* CaPr2Te4 (I-42d), (001) surface: band alignment in G0W0 (on r²SCAN's bands) (remark: about 0.5 eV more on a face of like energy; 4f levels left out) electron barrier height Φe from rutile-phase TiO₂ for the most stable surface in G0W0 1.53 eV
* (1 0 0) tin(II) sulfate surface (Pnma, no. 62): band alignment in G0W0 (on r²SCAN's bands) (remark: about 1.7 eV more on a face of like energy; the crystal distorts in a learned potential) electron barrier height Φe from rutile-phase TiO₂ for the most stable surface in G0W0 1.58 eV